tetragonal NiPtGeSi(110) surface in P4mm, 9.4 Å thick / GGA-PBE / WF 4.67 eV
monoclinic PdRuSi2(001) surface in P2_1, 9.4 Å thick / optB86b-vdW / WF 4.92 eV